DFT results

the hydrogen interstitial (H_i) in the vicinity of the monolayer MoS2/a-HfO2 interface (0.4 Å into the monolayer MoS2 from interface 2, bonded to 1 O at charge +1, bonded to 1 S at charge -1) was studied in HISS (remark: one site in one model; the same calculation in HSE06 missed its lab check), where its Hubbard U of the defect level, U_eff, with q = 0 as the middle charge state equals -2.63 eV. the C interstitial near the SiO2/4H-SiC(11-20) interface (2.5 Å into the amorphous SiO2 from interface 2, bonded to 2 O + 1 Si at charge +2, bonded to 2 O + 1 Si at charge -2) was studied in TASK (remark: one site in one model; includes a wider rearrangement of the stack; its rebonding leaves an atom further out short of a bond; the same calculation in HSE06 missed its lab check), where its Hubbard U of the defect level, U_eff, with q = -1 as the middle charge state equals 0.32 eV. Within TASK, a missing indium atom near the interface of In0.5Ga0.5As coherently grown on InP(001) (6.7 Å into the InP from interface 1, at a site bonded to 4 P) (remark: one site in one model; the defect moves or rebonds away from this site; the same calculation in HSE06 missed its lab check) is found to have a Hubbard U of the defect level, U_eff, with q = +2 as the middle charge state of -0.63 eV and a Hubbard U of the defect level, U_eff, with q = +1 as the middle charge state of 1.33 eV. Within HSE06, N substituting for O near the SiO2/GaN interfaces on both polar faces (2.0 Å into the amorphous SiO2 from interface 2, the N face, (000-1), of GaN against SiO2, at a site bonded to 1 Ga + 1 Si) (remark: one site in one model; this method missed its lab check) is found to have a Hubbard U of the defect level, U_eff, with q = +1 as the middle charge state of 0.79 eV and a Hubbard U of the defect level, U_eff, with q = 0 as the middle charge state of 0.45 eV. interstitial-type N defect near the boundary of non-crystalline Al2O3 on non-crystalline InGaZn4O7 (1.7 Å into the amorphous InGaZn4O7 from interface 1, bonded to 1 Al + 2 O at charge +3, bonded to 1 O + 3 Zn at charge -1) was studied in TASK (remark: one site in one model; not converged with the cell's size; its depth differs with its charge; the same calculation in HSE06 missed its lab check), where its Hubbard U of the defect level, U_eff, with q = +2 as the middle charge state equals 1.42 eV and its Hubbard U of the defect level, U_eff, with q = +1 as the middle charge state equals -0.86 eV. Within TASK, interstitial O near the interface of Al2O3 on GaN(0001) (5.9 Å into the GaN from interface 1, the Ga face, (0001), of GaN against Al2O3, bonded to 4 Ga at charge +2, bonded to 3 Ga + 1 N at charge 0) (remark: one site in one model; includes a wider rearrangement of the stack; the defect moves or rebonds away from this site; the same calculation in HSE06 missed its lab check) is found to have a Hubbard U of the defect level, U_eff, with q = +1 as the middle charge state of -0.10 eV. interstitial C near the interface of Al2O3 on 4H-SiC(0001) (1.1 Å into the amorphous Al2O3 from interface 1, the Si face, (0001), of 4H-SiC against Al2O3, bonded to 1 Al + 2 O at charge +2, bonded to 3 Al + 1 O at charge -2) was studied in TASK (remark: one site in one model; includes a wider rearrangement of the stack; its depth differs with its charge; the same calculation in HSE06 missed its lab check), where its Hubbard U of the defect level, U_eff, with q = 0 as the middle charge state equals 0.85 eV. V_N near the Si3N4/GaN interface on the polar faces of GaN (0.8 Å into the GaN from interface 2, the N face, (000-1), of GaN against Si3N4, at a site bonded to 3 Ga + 1 Si) was studied in HSE06 (remark: one site in one model; not converged with the cell's size; this method missed its lab check), where its Hubbard U of the defect level, U_eff, with q = 0 as the middle charge state equals -0.74 eV, its Hubbard U of the defect level, U_eff, with q = -1 as the middle charge state equals 1.18 eV and its Hubbard U of the defect level, U_eff, with q = -2 as the middle charge state equals 0.19 eV.